Calculated properties

(110) Zr2RuZn surface (P4/mmm, tetragonal), thickness t = 11.5 Å / TASK / electronic density of states near the Fermi level (within about 0.2 eV): 0.482 states/eV per atom
(100) AuAg8 surface (I4/mmm, tetragonal), thickness t = 4.3 Å / vdW-DF (remark: doubtful) / electronic density of states near the Fermi level (within about 0.2 eV): 0.275 states/eV per atom
(10-10) Ti2NSb surface (P63/mmc, hexagonal), thickness t = 13.9 Å / r²SCAN / electronic density of states near the Fermi level (within about 0.2 eV): 0.692 states/eV per atom
(100) Mg4CuZn surface (I422, tetragonal), thickness t = 16.4 Å / mBEEF (remark: doubtful) / electronic density of states near the Fermi level (within about 0.2 eV): 0.411 states/eV per atom
Hf2RhAu3 (P4mm, tetragonal) / HSE / electronic density of states near the Fermi level (within about 0.2 eV): 0.333 states/eV per atom
(11-20) ZrNbCGe surface (P-3m1, trigonal), thickness t = 8.1 Å / r2SCAN+rVV10 / electronic density of states near the Fermi level (within about 0.2 eV): 0.499 states/eV per atom
(110) Ag8In3 surface (C2/m, monoclinic), thickness t = 7.4 Å / BEEF-vdW (remark: doubtful) / electronic density of states near the Fermi level (within about 0.2 eV): 0.394 states/eV per atom
(110) tetragonal Zr2Cu surface, thickness t = 9.0 Å / r²SCAN / electronic density of states near the Fermi level (within about 0.2 eV): 1.246 states/eV per atom
(100) Pd5Zn2Si surface (Pbam, orthorhombic), thickness t = 10.7 Å / HSE / electronic density of states near the Fermi level (within about 0.2 eV): 0.219 states/eV per atom
YPd2Sn (P63/mmc), (10-10) surface, 7.8 Å film / mBEEF / electronic density of states near the Fermi level (within about 0.2 eV): 0.692 states/eV per atom
(10-11) Po surface (R-3m, rhombohedral), thickness t = 13.1 Å / SG4 / electronic density of states near the Fermi level (within about 0.2 eV): 0.544 states/eV per atom
V2Ir3Al (P4/mmm), (110) surface, 3.9 Å film / HSEsol+SOC / electronic density of states near the Fermi level (within about 0.2 eV): 0.638 states/eV per atom